DFT results

| Compound | System | Theory | Remark | Result |
|---|---|---|---|---|
| amorphous indium-zinc oxide (1:3 In:Zn) | O atom (bonded to 1 In and 3 Zn; 2.75 Å from the defect) at interstitial H (charge -1; as a hydroxyl; nearest metals Zn at 2.3 Å, Zn at 2.4 Å, Zn at 2.4 Å, In at 2.7 Å and Zn at 2.8 Å) | HSE06 on r²SCAN geometries | such values missed their lab check; a learned potential made the glass; it may ionize in a larger cell; metals trap two of the electrons, and in HSE06 such forms are almost never as stable as charge +1; includes a lasting rearrangement of the glass | ¹⁷O quadrupolar coupling constant C_Q -2.43 MHz |
| amorphous form of Ga2O3 | O atom (bonded to 4 Ga; to 3 Ga without the defect; 3.82 Å from the defect) at an O vacancy (charge +2; the missing O was bonded to 3 Ga; nearest metals Ga at 1.7 Å, Ga at 2.1 Å, Ga at 2.8 Å, Ga at 3.1 Å and Ga at 3.6 Å) | LAK on r²SCAN geometries | such values missed their lab check; a learned potential made the glass; includes a lasting rearrangement of the glass | ¹⁷O quadrupolar coupling constant C_Q 3.33 MHz |
| amorphous In-Ga-Zn oxide (In:Ga:Zn = 1:1:2) | O atom (bonded to 2 Ga and 1 Zn; 2.80 Å from the defect) at an O vacancy holding two H (charge 0; as two H on metals; the missing O was bonded to 1 Ga and 2 Zn; nearest metals Ga at 1.9 Å, Zn at 1.9 Å, Zn at 2.1 Å, Zn at 3.1 Å and Ga at 3.3 Å) | r²SCAN | such values missed their lab check; a learned potential made the glass | ¹⁷O quadrupolar coupling constant C_Q 4.18 MHz; η_Q 0.58 |
| amorphous indium-gallium oxide (1:5 In:Ga) | O atom (bonded to 1 In and 2 Ga at 1.83 to 2.12 Å), undefected host, quenched structure no. 6 | r²SCAN with semicore states | such values missed their lab check; a learned potential made the glass | ¹⁷O quadrupolar coupling constant C_Q 4.41 MHz |